First-principles data

[rigid-ion Morse (force field)] BaZrO3 (I4/mcm), under uniaxial strain of -0.5% in the [001] direction (remark: doubtful: the result may have an error that comes from the set-up or the analysis): frequency of the lowest Γ-point optical mode (negative values denote imaginary frequencies) = 135.3 cm-1
[PBEsol] VTiSi (F-43m): frequency of the lowest Γ-point optical mode (negative values denote imaginary frequencies) = 176.0 cm-1
[MACE-MPA-0 (machine-learned potential)] HfTa3Se8 (I-42m): frequency of the lowest Γ-point optical mode (negative values denote imaginary frequencies) = -31.35 cm-1
[PET-OMat-S (machine-learned potential)] FeBC (P63mc): frequency of the lowest Γ-point optical mode (negative values denote imaginary frequencies) = 96.99 cm-1
[PBE] Al4As3Sb (Pmm2), ε_biax = -0.8% in the (100) plane: frequency of the lowest Γ-point optical mode (negative values denote imaginary frequencies) = 67.01 cm-1
[r2SCAN] Hf2GeO6 (Immm): frequency of the lowest Γ-point optical mode (negative values denote imaginary frequencies) = -302.2 cm-1
[SCAN] LiC (Immm) (remark: doubtful): frequency of the lowest Γ-point optical mode (negative values denote imaginary frequencies) = 318.2 cm-1
[MACE-MPA-0 (machine-learned potential)] Hf2MoWSi8 (C222): frequency of the lowest Γ-point optical mode (negative values denote imaginary frequencies) = 69.99 cm-1
[PET-MAD-S 1.6 (machine-learned potential)] RbI3 (I4/mmm): frequency of the lowest Γ-point optical mode (negative values denote imaginary frequencies) = -37.54 cm-1
[PBEsol] Pb2HfTiO6 (Pmm2): frequency of the lowest Γ-point optical mode (negative values denote imaginary frequencies) = -45.44 cm-1, average ε∞ = 6.581, isotropically averaged refractive index n(λ → ∞) = 2.565
[PET-OMat-S (machine-learned potential)] MoAl (Cmmm): frequency of the lowest Γ-point optical mode (negative values denote imaginary frequencies) = 64.11 cm-1
[PET-OMAD-S (machine-learned potential)] In4AlSb5 (Cm): frequency of the lowest Γ-point optical mode (negative values denote imaginary frequencies) = 37.92 cm-1
[PBEsol] SnO, sheet: frequency of the lowest Γ-point optical mode (negative values denote imaginary frequencies) = 107.3 cm-1
[r2SCAN] γ-MoC (P-6m2): frequency of the lowest Γ-point optical mode (negative values denote imaginary frequencies) = 500.9 cm-1
[LDA] InScO3 (R3c): frequency of the lowest Γ-point optical mode (negative values denote imaginary frequencies) = 144.6 cm-1
[MACE-MPA-0 (machine-learned potential)] ZnSiN2 (R3m): frequency of the lowest Γ-point optical mode (negative values denote imaginary frequencies) = 153.7 cm-1
[PBE] InAlP2 (P-4m2), ε_biax = -0.8% in the (001) plane: frequency of the lowest Γ-point optical mode (negative values denote imaginary frequencies) = 100.1 cm-1
[PET-OMat-S+D3(BJ) (machine-learned potential)] InGa2Al3Sb6 (Pm): frequency of the lowest Γ-point optical mode (negative values denote imaginary frequencies) = 34.25 cm-1
[PBE] CuAl5S8 (F-43m): frequency of the lowest Γ-point optical mode (negative values denote imaginary frequencies) = 116.7 cm-1
[PBEsol] B4As3Sb (Cm), -1% biaxial strain in the (001) plane: frequency of the lowest Γ-point optical mode (negative values denote imaginary frequencies) = 112.5 cm-1
[SevenNet-0 (machine-learned potential)] CoPd2NiGe4 (Pm) (remark: doubtful: it relaxed to a cell whose proportions differ from the given one's by over 8%): frequency of the lowest Γ-point optical mode (negative values denote imaginary frequencies) = 50.39 cm-1
[PET-OMAD-S+D3(BJ) (machine-learned potential)] Hf3Si3N8 (Imm2): frequency of the lowest Γ-point optical mode (negative values denote imaginary frequencies) = 86.45 cm-1
[LDA] Al2TeSe (R3m): frequency of the lowest Γ-point optical mode (negative values denote imaginary frequencies) = 55.56 cm-1
[PBE] GeSnO3 (Pm-3m): frequency of the lowest Γ-point optical mode (negative values denote imaginary frequencies) = -232.1 cm-1
[PBE] RuNiAl2 (P4/mmm), shear strain of +4.5% between the [100] and [001] directions: frequency of the lowest Γ-point optical mode (negative values denote imaginary frequencies) = 154.3 cm-1
[PBE] PbSn4S5 (I4/mmm): frequency of the lowest Γ-point optical mode (negative values denote imaginary frequencies) = -61.31 cm-1
[PBE] IrSe2 (Pa-3): frequency of the lowest Γ-point optical mode (negative values denote imaginary frequencies) = 25.95 cm-1
[GFN1-xTB (tight binding)] SnSi3 (P-4m2), lattice parameters set to GeSi3 values: frequency of the lowest Γ-point optical mode (negative values denote imaginary frequencies) = 28.45 cm-1
[LDA] hexagonal close-packed Rh: frequency of the lowest Γ-point optical mode (negative values denote imaginary frequencies) = 159.3 cm-1
[PET-MAD-S 1.6 (machine-learned potential)] InAl2AsSb2 (Cm): frequency of the lowest Γ-point optical mode (negative values denote imaginary frequencies) = 51.37 cm-1
[revPBE] AlYO3 (P3m1), under 6 GPa: frequency of the lowest Γ-point optical mode (negative values denote imaginary frequencies) = 139.2 cm-1
[PBEsol] GaSbP2 (P-4m2): frequency of the lowest Γ-point optical mode (negative values denote imaginary frequencies) = 37.62 cm-1